First-principles data

| formula | symmetry | functional | remark | result |
|---|---|---|---|---|
| monoclinic Fe3Pd4 | C2/m, #12 | DFT (r2SCAN) | - | maximum local moment m_max 3.29 μ_B; saturation magnetization 1.26 T; magnitude of the spin polarisation P at the Fermi energy 55 %; energetic preference for ferromagnetism over the lowest-lying alternative ordering 20 meV per magnetic atom |
| Mg3P2O8(011) (P2_1/c)/BaCu2Se2(001) (Pnma) interface | - | r²SCAN+rVV10 | - | work of separation W_sep 0.502 J/m2; shortest distance across the interface 1.95 Å; interface dipole Δ 0.0492 eV |
| Pd2Ge–InAs(001) interface | - | r²SCAN with HSE06 band edges | this method failed a lab check: a barrier's change between two contacts on one III–V crystal; this method failed a lab check: a barrier's change between two nitrides or other such compounds on Si or Ge | barrier height Φ_Bn -0.420 eV; barrier height Φ_Bp 0.669 eV |
| Pt2Ge3(100) (Pnma)/Ir(111) (Fm-3m) interface | - | r²SCAN+rVV10 | - | work of separation W_sep 3.49 J/m2; shortest distance across the interface 2.39 Å; contact potential difference (CPD) -0.855 eV |